First-principles data

LiSc2NbN4 [Fmm2], C substituting for N (next to 1 Li, 1 Nb and 4 Sc), 1 in 16 | rVV10 | calculated largest spacing between adjacent energy levels near the Fermi level: 0.770 eV | calculated highest occupied to lowest unoccupied eigenvalue gap: 0.000 eV
Ta-Mo compound Ta₆Mo [No. 139] | HSE06 | DOS within ~0.2 eV of E_F: 0.965 states/eV per atom